DFT-LDA run on MgLi₂SiSSe₃ (Cm) (remark: doubtful) finished: hole effective mass (harmonic mean over directions) = 1.013 mₑ